Simulation summary

Crystal  Symmetry  System  Functional  Bulk modulus [GPa]
Cd1 Cu1 Ga1 S3  Cc, No. 9  71% unlike-species pairs, P1 ordering  SevenNet-0 (machine-learned potential)  62
cubic perovskite CaNbO3  Pm-3m, No. 221  -  PET-OMat-S (machine-learned potential)  176
Fe4CoRh  F-43m  -  DFT (r2SCAN)  178
Sr3Cd2P4  C2/m  -  PET-MAD-S 1.6 (machine-learned potential)  51
Cd3 Mg2 S5  I-4m2, No. 119  lattice fixed to that of Mg2Cd3Se5  hybrid DFT (HSE06)  31
YNb2Ru3  P4/mmm  -  MACE-MPA-0 (machine-learned potential)  156
Al1 Cu2 Ga4 In1 La2  Pmm2, No. 25  -  hybrid DFT (HSE06)  80
Ni3 Pt5  I-4m2, No. 119  -  MACE-MPA-0 (machine-learned potential)  232